Formula & Space group & Method & Average bond length from Au to its 4 closest atoms [Å] \\
\hline
monoclinic KAuO$_2$ (potassium aurate) & P2$_1$/c, No. 14 & DFT-PBEsol & 2.013 \\